DFT results

| crystal | space group | method | bulk modulus B [GPa] |
|---|---|---|---|
| CeThN<sub>2</sub> | R-3m | r²SCAN | 138 |
| TiSnSb | Fddd | r²SCAN | 91 |
| SrNb<sub>2</sub>O<sub>4</sub> | Pbcm | r²SCAN | 160 |
| Ca<sub>4</sub>P<sub>2</sub>O | I4/mmm | r²SCAN | 67 |